DFT results

Ni5Au3 (I4/mmm)
functional: SevenNet-0 (machine-learned potential)
elastic stiffness coefficient c44: 61.05 GPa